Compound & Space group & System & Method & Remark & Formation energy E_f [eV] \\
\hline
IrO3 & R-3c, No. 167 & neutral Va_Ir defect, 32-atom supercell, O-rich conditions & DFT-LDA & doubtful: it includes the strain energy of another functional's geometry & 3.57 \\